rev-vdW-DF2 predicts that the reaction NH3* → NH2* + H* on Mo(110) precovered with 2.3 (EtCp) per nm² (1.75 nm² cell) (remark: this method missed its lab check on clean surfaces' barriers) has an activation energy from the adsorbed reactant of 0.55 eV and a reverse activation energy relative to the separately adsorbed products of 1.68 eV.

r²SCAN+rVV10//rev-vdW-DF2 gives the reaction Al(CH3CH(CH2)CH3)3* → Al(CH3CH(CH2)CH3)2* + CH3CH(CH2)CH3* on Al-terminated θ-CuAl2(001) precovered with 7.1 Cl per nm² (slab area 1.83 × 10⁻¹⁴ cm² per cell) (remark: the same calculation in rev-vdW-DF2 missed its lab check on clean surfaces' barriers; the surface itself rearranges; it may split as it lands; the layer rearranges into a higher form than its reference, and a lower one may exist) an activation energy from the adsorbed reactant of 1.14 eV.

r²SCAN+rVV10//rev-vdW-DF2 gives the reaction Rh(MeCp)(chd)* → Rh(cyclo[C(CH2)CHCHCHCH])(chd)* + H* on Rh(111) precovered with 10.2 H per nm² (1.57 nm² cell, chd: 1,3-cyclohexadiene) (remark: the same calculation in rev-vdW-DF2 missed its lab check on clean surfaces' barriers; the slab's lower magnetic state isn't used) an activation energy from the adsorbed reactant of 0.35 eV and a transition-state energy relative to that on the clean surface, both referenced to the gas phase of 0.17 eV.

optB88-vdW//rev-vdW-DF2 predicts that the reaction Hf(NH2)F* → Hf(NH)F* + H* on Hf/N-terminated HfN(100) (remark: the same calculation in rev-vdW-DF2 missed its lab check; the barrier may be too low, as DFT didn't follow the whole path) has an activation energy from the adsorbed reactant of 0.88 eV.

RPBE//rev-vdW-DF2 predicts that the elementary step SiHCl$_3$(ads) → SiHCl$_2$(ads) + Cl(ads) on NiSi(111) terminated by both Ni and Si, at a 1-dimethylamino-2-propoxide precoverage of 1.9 nm⁻² (1.54 nm² cell, dmap: 1-dimethylamino-2-propoxide) (remark: the layer has a lower arrangement that the search missed; the saddle is mainly another motion than the bond's breaking; the reactant is unbound in this method, so this means little) has an activation energy from the adsorbed reactant of 1.09 eV.

optB88-vdW//rev-vdW-DF2 gives ligand dissociation over Al-terminated Ni$_2$Al$_3$(10$\bar{1}$1) (*Ni(CH$_3$C(O)CHC(CH$_2$)O) → *Ni + *CH$_3$C(O)CHC(CH$_2$)O) (remark: the same calculation in rev-vdW-DF2 missed its lab check; the saddle is mainly another motion than the bond's breaking) an activation energy from the adsorbed reactant of 0.85 eV.

RPBE//rev-vdW-DF2 predicts that SiH$_2$I$_2$* → SiH$_2$I* + I* on F-precovered, Si-terminated NbSi$_2$(10$\bar{1}$2) (16.3 F/nm²) (slab area 1.53 × 10⁻¹⁴ cm² per cell) (remark: the surface itself rearranges; it may split as it lands; the layer has a lower arrangement that the search missed; the layer rearranges into a higher form than its reference, and a lower one may exist; may include a further rebuilding of the surface; only an estimate, as no saddle converged; the reactant is unbound in this method, so this means little) has an activation energy from the adsorbed reactant of 2.86 eV.

r²SCAN+rVV10//rev-vdW-DF2 predicts that the reaction HCOOH* → HCO* + OH* on Ru(0001) precovered with 3.1 Me-amd per nm² (1.59 nm² cell, Me-amd: N,N'-dimethylacetamidinate) (remark: the same calculation in rev-vdW-DF2 missed its lab check on clean surfaces' barriers) has an activation energy from the adsorbed reactant of 0.28 eV.

rev-vdW-DF2 gives the bond-breaking step SiI$_3$OH* → SiI$_3$* + OH* on the Mo/Si-terminated (110) slab of tetragonal MoSi$_2$ (remark: this method missed its lab check) an activation energy from the adsorbed reactant of 1.24 eV and a transition-state energy relative to the gas-phase reactant of -1.78 eV.

rev-vdW-DF2 gives Ir(hfac)(CO)$_2$* → Ir(CF$_3$C(O)CC(CF$_3$)O)(CO)$_2$* + H* on Ir(111) with 11.2 Al atoms nm⁻² preadsorbed (1.61 nm² cell, hfac: hexafluoroacetylacetonate) (remark: this method missed its lab check on clean surfaces' barriers; the surface itself rearranges; it may split as it lands; the layer rearranges into a higher form than its reference, and a lower one may exist; the search may have missed a lower arrangement of the layer; only an estimate, as no saddle converged; further bonds break past the saddle) an activation energy from the adsorbed reactant of 2.37 eV.

optB88-vdW//rev-vdW-DF2 gives the reaction Al(CH3)2Cl* → Al(CH3)2* + Cl* on Al-terminated RuAl(100) precovered with 6.5 CH3 per nm² (1.07 nm² cell) (remark: the same calculation in rev-vdW-DF2 missed its lab check on clean surfaces' barriers; an adsorbed state may be short-lived; the saddle has no imaginary mode on a rigid slab; the layer rearranges into a higher form than its reference, and a lower one may exist) an activation energy from the adsorbed reactant of 1.21 eV.

RPBE//rev-vdW-DF2 gives CH$_3$NCH(ads) → CH$_2$NCH(ads) + H(ads) on the Pt(111) surface an activation energy from the adsorbed reactant of 1.10 eV.

RPBE//rev-vdW-DF2 gives the reaction AlCl3* → AlCl2* + Cl* on Al-terminated γ-TiAl(110) precovered with 17.5 Al per nm² (slab area 1.37 × 10⁻¹⁴ cm² per cell) an activation energy from the adsorbed reactant of 0.23 eV, a transition-state energy relative to the gas-phase reactant of -0.50 eV and a transition-state energy relative to that on the clean surface, both referenced to the gas phase of 0.47 eV.

RPBE//rev-vdW-DF2 predicts that the reaction Co(CO)* → Co* + CO* on Si-terminated CoSi2(111) (remark: the barrier may be too low, as DFT didn't follow the whole path) has an activation energy from the adsorbed reactant of 1.61 eV.

r²SCAN+rVV10//rev-vdW-DF2 gives the reaction (Cp)* → cyclo[CCHCHCHCH]* + H* on Al/Cu-terminated η2-CuAl(001) (axes b < c < a) (remark: the same calculation in rev-vdW-DF2 missed its lab check) an activation energy from the adsorbed reactant of 1.52 eV.

rev-vdW-DF2 predicts that the reaction Si$_3$H$_8$* → SiH$_3$SiH$_2$* + SiH$_3$* on Co/Si-terminated CoSi(100) precovered with 2.6 acac per nm² (1.56 nm² cell, acac: acetylacetonate) (remark: this method missed its lab check on clean surfaces' barriers; an adsorbate has partly split; it may split as it lands) has an activation energy from the adsorbed reactant of 0.98 eV.

rev-vdW-DF2 gives the reaction SiH3Cl* → SiH2Cl* + H* on Ru/Si-terminated CsCl-type RuSi(110) precovered with 13.4 O per nm² (0.97 nm² cell) (remark: this method missed its lab check on clean surfaces' barriers; the surface itself rearranges; the layer rearranges into a lower form than its reference; it may split as it lands; the layer has a lower arrangement that the search missed; counts from the reactant's rearranged layer; may include a further rebuilding of the surface) an activation energy from the adsorbed reactant of 1.58 eV.

r²SCAN+rVV10//rev-vdW-DF2 predicts that the reaction Ni(acac)2* → Ni(acac)* + acac* on Al/Ni-terminated NiAl(110) precovered with 7.3 CH3 per nm² (1.64 nm² cell, acac: acetylacetonate) (remark: the same calculation in rev-vdW-DF2 missed its lab check on clean surfaces' barriers; the layer rearranges into a higher form than its reference, and a lower one may exist; getting through the layer probably has a higher barrier; DFT didn't follow the whole path) has an activation energy from the adsorbed reactant of 0.11 eV and a transition-state energy relative to the gas-phase reactant of -1.01 eV.

optB88-vdW//rev-vdW-DF2 gives the reaction SiH2Cl* → SiH2* + Cl* on Sc/Si-terminated ScSi(010) (axes c < a < b) (remark: the same calculation in rev-vdW-DF2 missed its lab check) an activation energy from the adsorbed reactant of 0.00 eV.

rev-vdW-DF2 gives the reaction Ta(NH3)(Cp)* → Ta(NH3)* + (Cp)* on N-terminated ε-TaN(10-11) (remark: this method missed its lab check; the barrier may be far too high, as the path may not begin at the reactant's lowest pose; DFT didn't follow the whole path) an activation energy from the adsorbed reactant of 1.44 eV.

rev-vdW-DF2 gives dissociation of adsorbed CH$_3$OH into adsorbed CH$_3$ and OH on Si/Ti-terminated C54-TiSi$_2$(131) (axis setting a < b < c) (remark: this method missed its lab check) an activation energy from the adsorbed reactant of 1.28 eV and a transition-state energy relative to the gas-phase reactant of -0.05 eV.